Formula & Case & Functional & Remark & Quadrupolar coupling C_Q(²H) [MHz] & Electric field gradient asymmetry parameter \\
\hline
a-InGaZnO4 at a low density of 5.24 g/cm³ & H atom (neighbours Zn at 1.75 Å (which has 2 O), In at 1.81 Å (4 O); nearest O at 2.74 and 2.81 Å) at an O vacancy holding one H (charge -1; as H on metal; the missing O was bonded to 1 In and 2 Zn; nearest metals Zn at 1.9 Å, In at 2.4 Å, Zn at 2.8 Å, Ga at 3.2 Å and Ga at 3.4 Å) & LAK on r²SCAN geometries & such values missed their lab check, which had only other elements; a learned potential made the glass; metals trap two of the electrons, and in HSE06 such forms are almost never as stable as charge +1; the sign means little, as η is near 1 & 0.042 & 0.93 \\